Simulation summary

According to PBEsol, cubic Ba2LuNbO6 [Fm-3m, cubic] has a volume of 14.5 Å³ per atom.
At the SevenNet-0 (machine-learned potential) level, tetragonal LaY4Au [P4/mmm, tetragonal] (remark: without LO-TO splitting) shows a top optical phonon of 139 cm⁻¹.